Simulation summary

r²SCAN+rVV10 run on α-cristobalite SiO2(101) at a surface fluorine density of 4.9 nm⁻², ligand transfer F* + HI → I* + HF, which hands I to a top Si atom (originally bonded to 3 O and 1 F), cell area 1.63 nm² finished: atomic charge of the reacting Si atom at the transition state from Bader analysis = 3.21 e, atomic charge of the reacting F atom at the transition state from Bader analysis = -0.79 e, atomic charge of the reacting H atom at the transition state from Bader analysis = 0.55 e, atomic charge of the reacting I atom at the transition state from Bader analysis = -0.43 e
r²SCAN+rVV10 run on β-Si3N4(0001) with NH2 and NH coverages of 6.0 and 6.0 nm⁻², etch step (*N)2(*NH)SiF + NH3(g) → (*N)2SiF(NH2)···*NH2 (NH3 adding across the Si-N back bond (to *NH)), in-plane cell area of 1.50 nm² (remark: charges from the smooth valence density) finished: Bader effective charge of the reacting Si atom at the reaction's saddle point = 3.12 e, Bader effective charge of the reacting H atom at the reaction's saddle point = 0.52 e